{"compound": "K2Li2SrP2", "space_group": "R-3m", "method": "PBEsol", "volume [Å3/atom]": 29.1}